Calculated properties

VRu₃Si [Cmcm] was studied in r²SCAN, where its reflectance (450 nm) equals 61 %, its reflectance (550 nm) equals 60 %, its reflectance (633 nm) equals 60 % and its reflectance (650 nm) equals 60 %. Co3Ni [Cmmm] was studied in r²SCAN, where its reflectance (450 nm) equals 60 %, its reflectance (550 nm) equals 60 %, its reflectance (633 nm) equals 65 % and its reflectance (650 nm) equals 66 %. Mg₅ZrAg₆ [Immm] was studied in r²SCAN, where its reflectance (450 nm) equals 70 %, its reflectance (550 nm) equals 68 %, its reflectance (633 nm) equals 70 % and its reflectance (650 nm) equals 70 %. BaCaMg [I4mm] was studied in r²SCAN, where its reflectance (450 nm) equals 48 %, its reflectance (550 nm) equals 54 %, its reflectance (633 nm) equals 62 % and its reflectance (650 nm) equals 64 %. La2MgRh4P3 [P-4m2] was studied in r²SCAN, where its reflectance (450 nm) equals 47 %, its reflectance (550 nm) equals 44 %, its reflectance (633 nm) equals 44 % and its reflectance (650 nm) equals 44 %. HfNb2Ge2 [P4/mbm] was studied in r²SCAN, where its reflectance (450 nm) equals 48 %, its reflectance (550 nm) equals 51 %, its reflectance (633 nm) equals 53 % and its reflectance (650 nm) equals 53 %. Sc₂HfZrAs₄ [P2/m] was studied in r²SCAN, where its reflectance (450 nm) equals 40 %, its reflectance (550 nm) equals 37 %, its reflectance (633 nm) equals 34 % and its reflectance (650 nm) equals 34 %. Within r²SCAN, Ba₂Mg₆Zn [C2/m] is found to have a reflectance (450 nm) of 64 %, a reflectance (550 nm) of 67 %, a reflectance (633 nm) of 69 % and a reflectance (650 nm) of 69 %. Within r²SCAN, LaVB₄ [P6/mmm] is found to have a reflectance (450 nm) of 55 %, a reflectance (550 nm) of 64 %, a reflectance (633 nm) of 62 % and a reflectance (650 nm) of 61 %. BaCaAgAu [Amm2] was studied in r²SCAN, where its reflectance (450 nm) equals 50 %, its reflectance (550 nm) equals 48 %, its reflectance (633 nm) equals 56 % and its reflectance (650 nm) equals 57 %. V₂RhAl₂ [I4/mmm] was studied in r²SCAN, where its reflectance (450 nm) equals 47 %, its reflectance (550 nm) equals 50 %, its reflectance (633 nm) equals 49 % and its reflectance (650 nm) equals 49 %. BaCaMgAl [F-43m] was studied in r²SCAN, where its reflectance (450 nm) equals 60 %, its reflectance (550 nm) equals 63 %, its reflectance (633 nm) equals 57 % and its reflectance (650 nm) equals 57 %. Within r²SCAN, LaCu4Au [F-43m] is found to have a reflectance (450 nm) of 52 %, a reflectance (550 nm) of 60 %, a reflectance (633 nm) of 47 % and a reflectance (650 nm) of 43 %. Within r²SCAN, Sc₂Pt₂GaAl₃ [Cm] is found to have a reflectance (450 nm) of 48 %, a reflectance (550 nm) of 54 %, a reflectance (633 nm) of 56 % and a reflectance (650 nm) of 57 %. Y₂Ni₃IrGa₄ [P-4m2] was studied in r²SCAN, where its reflectance (450 nm) equals 51 %, its reflectance (550 nm) equals 55 %, its reflectance (633 nm) equals 58 % and its reflectance (650 nm) equals 58 %. Within r²SCAN, Tm₃Cu₄Sn₄ [C2/m] is found to have a reflectance (450 nm) of 51 %, a reflectance (550 nm) of 50 %, a reflectance (633 nm) of 48 % and a reflectance (650 nm) of 49 %. Within r²SCAN, Ti₂Mo₄Si₅ [Ibam] is found to have a reflectance (450 nm) of 49 %, a reflectance (550 nm) of 50 %, a reflectance (633 nm) of 53 % and a reflectance (650 nm) of 54 %. Ag₅AuSe₄ [C2/m] was studied in r²SCAN, where its reflectance (450 nm) equals 33 %, its reflectance (550 nm) equals 30 %, its reflectance (633 nm) equals 38 % and its reflectance (650 nm) equals 39 %. Within r²SCAN, Fe₂NiPdN [P4/mmm] is found to have a reflectance (450 nm) of 48 %, a reflectance (550 nm) of 49 %, a reflectance (633 nm) of 51 % and a reflectance (650 nm) of 52 %. Within r²SCAN, Zn3Ga4 [R-3] is found to have a reflectance (450 nm) of 92 %, a reflectance (550 nm) of 92 %, a reflectance (633 nm) of 93 % and a reflectance (650 nm) of 93 %. Ba₃Au₂Zn₂Sb₄ [P-3m1] was studied in r²SCAN+rVV10, where its reflectance (450 nm) equals 42 %, its reflectance (550 nm) equals 45 %, its reflectance (633 nm) equals 50 % and its reflectance (650 nm) equals 50 %. Within r²SCAN, Ba₂Pd₄Sn₃As [P-4m2] is found to have a reflectance (450 nm) of 36 %, a reflectance (550 nm) of 54 %, a reflectance (633 nm) of 65 % and a reflectance (650 nm) of 66 %. CaRhPtAl₅ [Imm2] was studied in r²SCAN, where its reflectance (450 nm) equals 53 %, its reflectance (550 nm) equals 54 %, its reflectance (633 nm) equals 58 % and its reflectance (650 nm) equals 59 %. Sc2PtSi3 [Fmmm] was studied in r²SCAN, where its reflectance (450 nm) equals 46 %, its reflectance (550 nm) equals 52 %, its reflectance (633 nm) equals 51 % and its reflectance (650 nm) equals 50 %.